## sodium hexafluorophosphate in Fm-3m, +4.5% biaxial (001) strain at constant perpendicular cell length
r²SCAN results
mean biaxial stress (tension positive): 2.328 GPa

## CaGaSiH in P3m1, +3% biaxial strain in the (0001) plane
PBEsol results
remark: doubtful
mean biaxial stress (tension positive): 5.111 GPa

## ordered Ga0.5Al0.5P in P-4m2, (001) biaxial strain, ε = -2%
PBEsol results
remark: doubtful
mean biaxial stress (tension positive): -2.984 GPa

## GaBNAs in P-6m2, (0001) biaxial strain, ε = +0.5%
PBE+D3(BJ) results
remark: doubtful
mean biaxial stress (tension positive): 2.683 GPa

## sphalerite (zinc sulphide), (001) biaxial strain, ε = +0.8%
PBEsol results
remark: doubtful
mean biaxial stress (tension positive): 0.518 GPa

## GaBPSb in P3m1, (0001) biaxial strain, ε = +3%
PBEsol results
remark: doubtful
mean biaxial stress (tension positive): 6.082 GPa

## B2 MgAg in Pm-3m, (001) biaxial strain, ε = +1.5%
PBEsol results
remark: doubtful: the k-mesh, or the interpolation on it, may be too coarse
mean biaxial stress (tension positive): 1.027 GPa

## gallium(III) nitride, (0001) biaxial strain, ε = -2%
PBEsol results
remark: doubtful
mean biaxial stress (tension positive): -9.098 GPa